DFT results

compound, symmetry, system, theory, remark, result
ZrTiC2, R-3m, "(11-20) surface, 9.5 Å film", r²SCAN+rVV10, -, density of states within about 0.2 eV of the Fermi level 0.257 states/eV per atom
HfZr3Nb, P-1, "(010) surface plane, d_slab = 21.0 Å", r2SCAN, -, density of states within about 0.2 eV of the Fermi level 1.212 states/eV per atom
BaMg5Ga2, Immm, -, r²SCAN+SOC, -, density of states within about 0.2 eV of the Fermi level 0.391 states/eV per atom
YAu2In, -, "film, in (110) orientation,, thickness ≈ 7 Å, Hg substituted for the outermost Au", HISS, doubtful, density of states within about 0.2 eV of the Fermi level 0.588 states/eV per atom
VRh, Cmmm, "(100) surface plane, d_slab = 11.5 Å", HSE06, -, density of states within about 0.2 eV of the Fermi level 0.625 states/eV per atom
TiRuFeAl, F-43m, "(110) surface plane, d_slab = 4.2 Å", PBEsol, -, density of states within about 0.2 eV of the Fermi level 0.987 states/eV per atom; spin polarisation near the Fermi level -54.26 %; largest spin moment on one atom 1.768 μB
RhCo3Pt, -, "film, in (11-20) orientation,, thickness ≈ 8 Å, Cu substituted for the outermost Rh", r2SCAN, -, density of states within about 0.2 eV of the Fermi level 0.830 states/eV per atom; spin polarisation near the Fermi level -60.33 %; largest spin moment on one atom 2.145 μB
ScNiSn, F-43m, -, LDA, -, density of states within about 0.2 eV of the Fermi level 1.068 states/eV per atom; mean Fermi velocity 2.794 10⁵ m/s
Nb2Pt, I4/mcm, "(101) surface plane, d_slab = 6.0 Å", r²SCAN+D3(BJ)-ATM+SOC, -, density of states within about 0.2 eV of the Fermi level 1.056 states/eV per atom
W5Mo3, P4/mmm, "(110) surface plane, d_slab = 11.1 Å", PBEsol, doubtful, density of states within about 0.2 eV of the Fermi level 0.784 states/eV per atom
CrRu2, Pnma, "(100) surface, 5.1 Å film", rev-vdW-DF2, -, density of states within about 0.2 eV of the Fermi level 1.256 states/eV per atom
ScCu4P2, R-3m, "(11-20) surface, 5.9 Å film", HSE06, -, density of states within about 0.2 eV of the Fermi level 0.325 states/eV per atom
Nb2Cu, I4/mcm, "(101) surface plane, d_slab = 3.8 Å", HSE06, -, density of states within about 0.2 eV of the Fermi level 0.626 states/eV per atom
V8Ir, I4/mmm, "(110) surface, 12.6 Å film", HSE06, -, density of states within about 0.2 eV of the Fermi level 0.731 states/eV per atom
ScHf2N3, P-3m1, "(10-10) surface plane, d_slab = 13.7 Å", r2SCAN, -, density of states within about 0.2 eV of the Fermi level 0.298 states/eV per atom
HfFeRhAl, -, "film, in (110) orientation,, approximately 9 Å thick", HSE12, -, density of states within about 0.2 eV of the Fermi level 0.214 states/eV per atom; spin polarisation near the Fermi level 26.28 %; largest spin moment on one atom 2.648 μB
VFePtPd, I-4m2, "(100) surface plane, d_slab = 3.8 Å", HSE12s, -, density of states within about 0.2 eV of the Fermi level 0.354 states/eV per atom; spin polarisation near the Fermi level -14.52 %; largest spin moment on one atom 3.702 μB
TiRuP, P-62m, "(10-10) surface plane, d_slab = 16.1 Å", r2SCAN, -, density of states within about 0.2 eV of the Fermi level 0.674 states/eV per atom
La8Zn, -, "film, in (110) orientation,, ~8 Å thick ({100} of the parent cubic lattice)", PBEsol, -, density of states within about 0.2 eV of the Fermi level 1.576 states/eV per atom
HfPt2, I4/mmm, -, mBEEF, -, density of states within about 0.2 eV of the Fermi level 0.563 states/eV per atom; mean Fermi velocity 4.345 10⁵ m/s
Zr4CSb2As, P-3m1, "(11-20) surface plane, d_slab = 5.4 Å", HSE06, -, density of states within about 0.2 eV of the Fermi level 0.257 states/eV per atom
Ce2Pd2Pb, P4/mbm, -, WC, -, density of states within about 0.2 eV of the Fermi level 2.832 states/eV per atom
CoAl5, P-3m1, "(10-10) surface plane, d_slab = 7.3 Å", HSE06, -, density of states within about 0.2 eV of the Fermi level 0.317 states/eV per atom; largest spin moment on one atom 1.777 μB
Ba2Au5Ga, -, "film, in (100) orientation,, ca. 10 Å thick, in the ordered crystal's own setting, outermost Au sites occupied by Zn", r2SCAN, -, density of states within about 0.2 eV of the Fermi level 0.511 states/eV per atom